Calculations on an N atom (in a molecule with no bond to the surface; bonded to H and 2 C; donating an H bond to O) of intact adsorbed imidazole on amorphous SiO$_{2}$ surface with Si-CH$_{3}$ species at an areal density of 4.1 nm⁻² (θ = 0.69 nm⁻²) with PBEsol ΔSCF on r2SCAN+rVV10 geometries (remark: not checked against measurements; one small patch, and a learned potential made the glass) yield a core-level N 1s binding-energy shift (relative to N bonded to H and 2 C in gaseous imidazole) of -1.70 eV. Calculations on an N atom (bonded to 2 Si at 1.70 to 1.72 Å and 1 Al at 1.85 Å; 1.0 Å into the amorphous Si3N4 from the interface at the metal face (0001) of Al0.25Ga0.75N) in a stack of Si3N4 on the polar faces of Al0.25Ga0.75N with PBEsol ΔSCF on HSE06 geometries (remark: atoms' shifts narrowly missed their lab check; one small model of the interface; includes this model's interface dipole) yield a N 1s binding energy shift relative to the average inside the Al$_{0.25}$Ga$_{0.75}$N layer of -0.15 eV, an initial-state N 1s binding-energy shift with respect to the average line position in the Al$_{0.25}$Ga$_{0.75}$N interior of -0.78 eV and a screening contribution to the N 1s binding energy shift relative to the average in the Al$_{0.25}$Ga$_{0.75}$N interior of 0.63 eV. With r2SCAN ΔSCF on r2SCAN+rVV10 geometries, we obtain for an N atom (bonded to 2 C and Hf) of intact adsorbed Hf(NMe2)4 on bare (0001)-oriented β-Si$_{3}$N$_{4}$ surface (θ = 0.67 nm⁻²) (remark: not checked against measurements; the surface is metastable, as it has a lower form; partly dissociated, with a bond stretched by over 18%) a N 1s ΔBE (ref.: N bound to 2 C and 1 Hf in gaseous Hf[N(CH3)2]4) of 0.44 eV, an initial-state component of the N 1s XPS chemical shift with respect to N bonded to 2 C and Hf in gaseous tetrakis(dimethylamido)hafnium of 1.51 eV and a N 1s binding-energy shift due to final-state effects, relative to nitrogen bonded to 2 C and Hf in gaseous tetrakis(dimethylamido)hafnium of -1.07 eV. With r2SCAN ΔSCF on r2SCAN+rVV10 geometries, we obtain for an N atom (in C8H21HfN2O; bonded to 2 C and Hf, and to Hf of the surface) of the adsorbed product of the step O-Hf(NEt2)3* + H2O → O-Hf(NEt2)2(OH)* + HNEt2 (earlier: Hf(NEt2)4 binds at O-H and loses NEt2 as HNEt2) on surface-hydroxylated m-HfO$_{2}$($\bar{1}$11) (2.3 OH_t and 2.3 OH_br per nm²) (θ = 0.76 nm⁻²) (remark: not checked against measurements; the product may have lower forms) a core-level N 1s binding-energy shift (relative to N bonded to 2 C and Hf in gaseous Hf(NEt2)4) of 0.55 eV, an initial-state part of the N 1s shift (relative to N bonded to 2 C and Hf in gaseous Hf(NEt2)4) of 1.48 eV and a final-state (screening) part of the N 1s shift (relative to N bonded to 2 C and Hf in gaseous Hf(NEt2)4) of -0.93 eV. Calculations on a vacancy of N in wurtzite AlN (space group P63mc) (charge -1, atom: N with 4 Al at 1.84 to 1.90 Å, 3.3 Å from the defect) with r2SCAN ΔSCF (remark: such values missed their lab check; the ground state's spin is unsure) yield a N 1s core-electron binding energy shift (ΔCEBE) relative to the pristine lattice of -1.02 eV, an initial-state term of ΔE$_{B}$(N 1s) (defective minus perfect crystal) of -0.81 eV and a core-hole screening component of the nitrogen 1s XPS chemical shift vs. the defect-free crystal of -0.21 eV. Calculations on an N atom (in N2; bonded to N, and to 3 Mo of the surface; one of 2 alike) of reacted N2O (split into N2 (on Mo) and O (on Mo)) on adsorbate-free Mo (110) facet (θ = 0.89 nm⁻²) with RPBE ΔSCF on r2SCAN+rVV10 geometries (remark: not checked against measurements; other products may be lower) yield a N 1s binding energy shift relative to N bonded to N in gas-phase N$_{2}$O, after adding the work function of the adsorbate-free surface of -5.48 eV. With r2SCAN ΔSCF on r2SCAN+rVV10 geometries, we obtain for an N atom (bonded to 2 H and N) of intact adsorbed N2H4 on Ru(0001), with a full layer of H in fcc hollows (coverage 0.99 per nm²) (remark: not checked against measurements) a N 1s core-level shift relative to N bonded to 2 H and one N in gas-phase N$_{2}$H$_{4}$ after adding the work function of the adsorbate-free surface of -1.18 eV, a N 1s BE shift due to initial-state effects (reference: N attached to 2 H and one other N in an isolated N$_{2}$H$_{4}$ molecule, after addition of the work function of the surface without adsorbate) of 1.71 eV and a final-state term of the N 1s CLS (ref. N bound to 2 H and N in N$_{2}$H$_{4}$ gas, adsorbate-free surface WF added) of -2.89 eV. With HSE06 ΔSCF on r2SCAN+rVV10 geometries, we obtain for an N atom (in C10H24MoN3; bonded to 2 C and Mo) of the adsorbed product of the step Si-H* + Mo(NtBu)2(NMe2)2 → Si-Mo(NtBu)2(NMe2)* + HNMe2 on Si(100)-(2×1), with one H on each dimer atom (coverage 0.85 per nm²) (remark: not checked against measurements; the product may have lower forms) a core-level N 1s binding-energy shift (relative to N bonded to 2 C and Mo in gaseous Mo(NtBu)2(NMe2)2) of 0.11 eV. With r2SCAN ΔSCF on HSE06 geometries, we obtain for an N atom (bonded to 3 Si at 1.72 to 1.91 Å; 1.9 Å from the defect's centre; 5.0 Å into the amorphous Si3N4 from the interface) at a Si dangling bond (backed by three N) (charge -1; 6.9 Å into the amorphous Si3N4 from the interface) in a stack of layer of SiO$_{2}$ on top of Si$_{3}$N$_{4}$ (remark: atoms' shifts narrowly missed their lab check; one small model of the interface) a nitrogen 1s binding energy minus its average over the interior of the amorphous Si$_{3}$N$_{4}$ lacking the defect of -1.18 eV. With HSE06 ΔSCF on r2SCAN geometries, we obtain for a Ge–N defect pair (GeZr–NO) in monoclinic zirconia (space group P2$_{1}$/c, No. 14) (charge -1, on the O site with 4 Zr at 2.15 to 2.27 Å, atom: N with 1 Ge at 1.87 Å and 3 Zr at 2.23 to 2.42 Å, part of the defect) (remark: such values missed their lab check) a N 1s XPS chemical shift vs. N on the O site (q = -1) of 0.75 eV. Calculations on P on Ga's site in wurtzite GaN (space group P63mc) (charge +2, atom: N with 1 P at 1.69 Å and 3 Ga at 2.07 to 2.08 Å, 1.7 Å from the defect) with HSE06 ΔSCF on r2SCAN geometries (remark: such values missed their lab check) yield a N 1s core-electron binding energy shift (ΔCEBE) relative to the pristine lattice of 1.83 eV. Calculations on an O–vacancy defect pair (ON–VB) in hexagonal boron nitride (at the measured lattice, charge -2, atom: N with 3 B at 1.43 to 1.65 Å, 1.8 Å from the defect) with PBEsol ΔSCF on r2SCAN geometries (remark: such values missed their lab check) yield a N 1s core-electron binding energy shift (ΔCEBE) relative to the pristine lattice of -3.02 eV. Calculations on an Al–N defect pair (AlZn–NO) in B4 zinc oxide (charge 0, atom: N with 1 Al at 1.81 Å and 3 Zn at 1.94 to 1.95 Å, part of the defect) with r2SCAN ΔSCF (remark: such values missed their lab check) yield a N 1s XPS chemical shift vs. N on the O site (q = -1) of 0.72 eV, an initial-state contribution to the N 1s core-level shift relative to substitutional N on the O site in charge state -1 of 0.45 eV and a core-hole screening contribution to the N 1s binding-energy shift with respect to substitutional N_O with charge -1 of 0.27 eV. With RPBE ΔSCF on r2SCAN+rVV10 geometries, we obtain for an N atom (in C6H18N3Si; bonded to 2 C and Si) of reacted SiH(NMe2)3 (split into C6H18N3Si (on Al and Ni) and H (on Ni)) on NiAl(110) (clean surface) (θ = 1.08 nm⁻²) (remark: not checked against measurements; other products may be lower; the hole is probably overscreened in this small cell) a chemical shift ΔE$_{b}$ of the N 1s core level, vacuum-referenced by adding the adsorbate-free surface's work function, relative to N bound to 2 C and Si in an isolated HSi(NMe2)3 molecule of -0.26 eV.